DFT results

Task: estimate the r²SCAN with spin–orbit coupling result for conduction electrons in Sr$_3$Al$_2$Si$_2$ in Immm, orthorhombic (remark: The undoped crystal's own electrons and holes change the coefficient by 10 μV/K or more up to 10²¹ per cm³ at 300 K, up to 10²¹ at 600 K and up to 10²¹ at 900 K, and the second set's often at heavier doping and lower temperature too. Those values hang on the overlap, and on giving electrons and holes the same relaxation time. r2SCAN can close a real gap. HSE06 gives these bands no gap).
Answer: maximum PF/τ at 300 K 0.036 ×10¹⁰ W/(m K² s), maximum PF/τ at 600 K 0.28 ×10¹⁰ W/(m K² s) and maximum PF/τ at 900 K 0.84 ×10¹⁰ W/(m K² s)

Q: What does HSE06 with spin–orbit coupling give for p-type conduction in 6H-Ba$_3$SrTa$_2$O$_9$ (remark: The holes are so heavy that they may hop rather than move in bands, which the calculation assumes)?
A: The maximum PF/τ at 300 K is 9.0 ×10¹⁰ W/(m K² s), the maximum PF/τ at 600 K is 8.9 ×10¹⁰ W/(m K² s) and the maximum PF/τ at 900 K is 8.9 ×10¹⁰ W/(m K² s).

Task: estimate the r²SCAN with spin–orbit coupling result for conduction electrons in HgCd$_2$Se$_2$S in Cmc2$_1$, orthorhombic (remark: The undoped crystal's own electrons and holes change the coefficient by 10 μV/K or more up to 10¹⁸ per cm³ at 900 K, and the second set's often at heavier doping and lower temperature too. Those values hang on the gap, and on giving electrons and holes the same relaxation time. r2SCAN usually makes a gap too narrow. HSE06 gives these bands a gap of 1.11 eV).
Answer: maximum PF/τ at 300 K 1.1 ×10¹⁰ W/(m K² s), maximum PF/τ at 600 K 2.9 ×10¹⁰ W/(m K² s) and maximum PF/τ at 900 K 5.4 ×10¹⁰ W/(m K² s)

Q: What does HSE06 with spin–orbit coupling give for electrons in CaPO3F·2H2O in P-1?
A: The maximum PF/τ at 300 K is 3.0 ×10¹⁰ W/(m K² s), the maximum PF/τ at 600 K is 8.4 ×10¹⁰ W/(m K² s) and the maximum PF/τ at 900 K is 15 ×10¹⁰ W/(m K² s).

Q: What does HSE06 with spin–orbit coupling give for conduction electrons in Tl$_2$HgGeTe$_4$ in I$\bar{4}$2m, tetragonal?
A: The maximum PF/τ at 300 K is 7.7 ×10¹⁰ W/(m K² s), the maximum PF/τ at 600 K is 25 ×10¹⁰ W/(m K² s) and the maximum PF/τ at 900 K is 45 ×10¹⁰ W/(m K² s).

Task: estimate the r²SCAN with spin–orbit coupling result for p-type conduction in stannite Cu$_2$HgSiTe$_4$ (remark: The undoped crystal's own electrons and holes change the coefficient by 10 μV/K or more up to 10¹⁸ per cm³ at 300 K, up to 10¹⁹ at 600 K and up to 10²⁰ at 900 K, and the second set's often at heavier doping and lower temperature too. Those values, of which some even have their sign reversed, hang on the gap, and on giving electrons and holes the same relaxation time. r2SCAN usually makes a gap too narrow. HSE06 gives these bands a gap of 0.65 eV).
Answer: maximum PF/τ at 300 K 4.9 ×10¹⁰ W/(m K² s), maximum PF/τ at 600 K 19 ×10¹⁰ W/(m K² s) and maximum PF/τ at 900 K 39 ×10¹⁰ W/(m K² s)

Task: estimate the r²SCAN with spin–orbit coupling result for conduction electrons in Sr$_3$CaSn$_4$O$_{12}$ in Pm, monoclinic.
Answer: maximum PF/τ at 300 K 2.6 ×10¹⁰ W/(m K² s), maximum PF/τ at 600 K 7.2 ×10¹⁰ W/(m K² s) and maximum PF/τ at 900 K 13 ×10¹⁰ W/(m K² s)

Q: What does r²SCAN with spin–orbit coupling give for electrons in HfOSe in P213?
A: The maximum power factor divided by relaxation time at 300 K with a Seebeck coefficient magnitude of at least 100 μV/K is 15 ×10¹⁰ W/(m K² s).

Task: estimate the HSE06 with spin–orbit coupling result for electrons in MgHfN2 in R-3m.
Answer: maximum PF/τ at 300 K 11 ×10¹⁰ W/(m K² s), maximum PF/τ at 600 K 30 ×10¹⁰ W/(m K² s) and maximum PF/τ at 900 K 53 ×10¹⁰ W/(m K² s)

Q: What does r²SCAN with spin–orbit coupling give for conduction electrons in Ge$_2$SiS$_6$ in Ibam, orthorhombic?
A: The maximum PF/τ at 300 K is 13 ×10¹⁰ W/(m K² s), the maximum PF/τ at 600 K is 25 ×10¹⁰ W/(m K² s) and the maximum PF/τ at 900 K is 37 ×10¹⁰ W/(m K² s).

Q: What does HSE06 with spin–orbit coupling give for conduction electrons in SiSeS in Ima2, orthorhombic?
A: The maximum PF/τ at 300 K is 6.2 ×10¹⁰ W/(m K² s), the maximum PF/τ at 600 K is 16 ×10¹⁰ W/(m K² s) and the maximum PF/τ at 900 K is 29 ×10¹⁰ W/(m K² s).

Q: What does r²SCAN with spin–orbit coupling give for p-type conduction in lithium tetrabromogallate in P2$_1$/c, monoclinic?
A: The maximum PF/τ at 300 K is 5.9 ×10¹⁰ W/(m K² s), the maximum PF/τ at 600 K is 10 ×10¹⁰ W/(m K² s) and the maximum PF/τ at 900 K is 11 ×10¹⁰ W/(m K² s).

Task: estimate the HSE06 with spin–orbit coupling result for p-type conduction in SrCa(CO$_3$)$_2$ in Pmc2$_1$, orthorhombic.
Answer: maximum PF/τ at 300 K 14 ×10¹⁰ W/(m K² s), maximum PF/τ at 600 K 22 ×10¹⁰ W/(m K² s) and maximum PF/τ at 900 K 24 ×10¹⁰ W/(m K² s)

Q: What does r²SCAN with spin–orbit coupling give for conduction electrons in thorium oxide selenide in P4/nmm, tetragonal?
A: The maximum PF/τ at 300 K is 3.4 ×10¹⁰ W/(m K² s), the maximum PF/τ at 600 K is 9.1 ×10¹⁰ W/(m K² s) and the maximum PF/τ at 900 K is 16 ×10¹⁰ W/(m K² s).

Q: What does r²SCAN with spin–orbit coupling give for p-type conduction in NbCoSi in Pnma, orthorhombic (remark: The undoped crystal's own electrons and holes change the coefficient by 10 μV/K or more up to 10²¹ per cm³ at 300 K, up to 10²¹ at 600 K and up to 10²¹ at 900 K, and the second set's often at heavier doping and lower temperature too. Those values, of which some even have their sign reversed, hang on the overlap, and on giving electrons and holes the same relaxation time)?
A: The maximum PF/τ at 300 K is 0.46 ×10¹⁰ W/(m K² s), the maximum PF/τ at 600 K is 0.44 ×10¹⁰ W/(m K² s) and the maximum PF/τ at 900 K is 0.35 ×10¹⁰ W/(m K² s).

Q: What does r²SCAN with spin–orbit coupling give for p-type conduction in rock-salt strontium sulphide?
A: The maximum power factor divided by relaxation time at 300 K with a Seebeck coefficient magnitude of at least 100 μV/K is 11 ×10¹⁰ W/(m K² s).

Q: What does r²SCAN with spin–orbit coupling give for p-type conduction in barium calcium fluoroborate in Cm, monoclinic?
A: The maximum PF/τ at 300 K is 6.4 ×10¹⁰ W/(m K² s), the maximum PF/τ at 600 K is 5.9 ×10¹⁰ W/(m K² s) and the maximum PF/τ at 900 K is 4.6 ×10¹⁰ W/(m K² s).

Q: What does r²SCAN with spin–orbit coupling give for electrons in Cu2AlBSe4 in I-4?
A: The maximum power factor divided by relaxation time at 300 K with a Seebeck coefficient magnitude of at least 100 μV/K is 9.0 ×10¹⁰ W/(m K² s).

Q: What does r²SCAN with spin–orbit coupling give for p-type conduction in InAlSe$_2$ in C2/c, monoclinic (remark: The undoped crystal's own electrons and holes change the coefficient by 10 μV/K or more up to 10¹⁸ per cm³ at 600 K and up to 10¹⁹ at 900 K, and the second set's often at heavier doping and lower temperature too. Those values, of which some even have their sign reversed, hang on the gap, and on giving electrons and holes the same relaxation time. r2SCAN usually makes a gap too narrow. HSE06 gives these bands a gap of 0.56 eV)?
A: The maximum PF/τ at 300 K is 5.9 ×10¹⁰ W/(m K² s), the maximum PF/τ at 600 K is 17 ×10¹⁰ W/(m K² s) and the maximum PF/τ at 900 K is 32 ×10¹⁰ W/(m K² s).

Task: estimate the r²SCAN with spin–orbit coupling result for holes in Ba5Se4S in Immm.
Answer: maximum power factor divided by relaxation time at 300 K with a Seebeck coefficient magnitude of at least 100 μV/K 11 ×10¹⁰ W/(m K² s)

Task: estimate the r²SCAN with spin–orbit coupling result for p-type conduction in Fe3C-type Pd$_3$Si (remark: The undoped crystal's own electrons and holes change the coefficient by 10 μV/K or more up to 10²¹ per cm³ at 300 K, up to 10²¹ at 600 K and up to 10²¹ at 900 K, and the second set's often at heavier doping and lower temperature too. Those values, of which some even have their sign reversed, hang on the overlap, and on giving electrons and holes the same relaxation time).
Answer: maximum PF/τ at 300 K 0.39 ×10¹⁰ W/(m K² s), maximum PF/τ at 600 K 1.9 ×10¹⁰ W/(m K² s) and maximum PF/τ at 900 K 3.5 ×10¹⁰ W/(m K² s)

Task: estimate the r²SCAN with spin–orbit coupling result for p-type conduction in YRh$_3$Si$_2$ in Imma, orthorhombic (remark: The undoped crystal's own electrons and holes change the coefficient by 10 μV/K or more up to 10²¹ per cm³ at 300 K, up to 10²¹ at 600 K and up to 10²¹ at 900 K, and the second set's often at heavier doping and lower temperature too. Those values hang on the overlap, and on giving electrons and holes the same relaxation time).
Answer: maximum PF/τ at 300 K 1.3 ×10¹⁰ W/(m K² s), maximum PF/τ at 600 K 3.8 ×10¹⁰ W/(m K² s) and maximum PF/τ at 900 K 6.4 ×10¹⁰ W/(m K² s)

Task: estimate the HSE06 with spin–orbit coupling result for electrons in AgCd2AlTe4 in I-42m.
Answer: maximum power factor divided by relaxation time at 900 K with a Seebeck coefficient magnitude of at least 100 μV/K 6.8 ×10¹⁰ W/(m K² s)

Task: estimate the HSE06 with spin–orbit coupling result for conduction electrons in thallium(I) metavanadate in Pbcm, orthorhombic.
Answer: maximum PF/τ at 300 K 11 ×10¹⁰ W/(m K² s), maximum PF/τ at 600 K 18 ×10¹⁰ W/(m K² s) and maximum PF/τ at 900 K 21 ×10¹⁰ W/(m K² s)

Q: What does HSE06 give for conduction electrons in ErSeI in Pmmn, orthorhombic?
A: The maximum PF/τ at 300 K is 18 ×10¹⁰ W/(m K² s), the maximum PF/τ at 600 K is 49 ×10¹⁰ W/(m K² s) and the maximum PF/τ at 900 K is 77 ×10¹⁰ W/(m K² s).

Task: estimate the r²SCAN with spin–orbit coupling result for p-type conduction in Al$_4$As$_2$O$_9$ in Pbam, orthorhombic.
Answer: maximum PF/τ at 300 K 16 ×10¹⁰ W/(m K² s), maximum PF/τ at 600 K 29 ×10¹⁰ W/(m K² s) and maximum PF/τ at 900 K 32 ×10¹⁰ W/(m K² s)

Q: What does r²SCAN with spin–orbit coupling give for conduction electrons in thallium lead triiodide in Cmcm, orthorhombic?
A: The maximum power factor divided by relaxation time at 300 K with a Seebeck coefficient magnitude of at least 100 μV/K is 2.4 ×10¹⁰ W/(m K² s), the maximum power factor divided by relaxation time at 600 K with a Seebeck coefficient magnitude of at least 100 μV/K is 6.5 ×10¹⁰ W/(m K² s) and the maximum power factor divided by relaxation time at 900 K with a Seebeck coefficient magnitude of at least 100 μV/K is 18 ×10¹⁰ W/(m K² s).

Task: estimate the HSE06 result for p-type conduction in TlSmSe$_2$ in R$\bar{3}$m, rhombohedral.
Answer: maximum PF/τ at 300 K 2.2 ×10¹⁰ W/(m K² s), maximum PF/τ at 600 K 6.2 ×10¹⁰ W/(m K² s) and maximum PF/τ at 900 K 11 ×10¹⁰ W/(m K² s)

Task: estimate the r²SCAN with spin–orbit coupling result for conduction electrons in TlScMo$_2$O$_8$ in P$\bar{3}$m1, trigonal.
Answer: maximum PF/τ at 300 K 15 ×10¹⁰ W/(m K² s), maximum PF/τ at 600 K 29 ×10¹⁰ W/(m K² s) and maximum PF/τ at 900 K 39 ×10¹⁰ W/(m K² s)

Task: estimate the r²SCAN with spin–orbit coupling result for holes in SrYCuTe2Se in Cmcm (remark: The undoped crystal's own electrons and holes change the coefficient by 10 μV/K or more up to 10¹⁸ per cm³ at 900 K, and the second set's often at heavier doping and lower temperature too. Those values hang on the gap, and on giving electrons and holes the same relaxation time. r2SCAN usually makes a gap too narrow. HSE06 gives these bands a gap of 1.10 eV).
Answer: maximum PF/τ at 300 K 4.7 ×10¹⁰ W/(m K² s), maximum PF/τ at 600 K 13 ×10¹⁰ W/(m K² s) and maximum PF/τ at 900 K 23 ×10¹⁰ W/(m K² s)

Q: What does r²SCAN with spin–orbit coupling give for p-type conduction in CaHgO$_2$ in R$\bar{3}$m, rhombohedral?
A: The maximum power factor divided by relaxation time at 300 K with a Seebeck coefficient magnitude of at least 100 μV/K is 9.1 ×10¹⁰ W/(m K² s).

Q: What does r²SCAN with spin–orbit coupling give for p-type conduction in SrZrN$_2$ in R$\bar{3}$m, rhombohedral (remark: The undoped crystal's own electrons and holes change the coefficient by 10 μV/K or more up to 10¹⁸ per cm³ at 600 K and up to 10¹⁹ at 900 K, and the second set's often at heavier doping and lower temperature too. Those values, of which some even have their sign reversed, hang on the gap, and on giving electrons and holes the same relaxation time. r2SCAN usually makes a gap too narrow. HSE06 gives these bands a gap of 1.15 eV)?
A: The maximum PF/τ at 300 K is 7.9 ×10¹⁰ W/(m K² s), the maximum PF/τ at 600 K is 35 ×10¹⁰ W/(m K² s) and the maximum PF/τ at 900 K is 74 ×10¹⁰ W/(m K² s).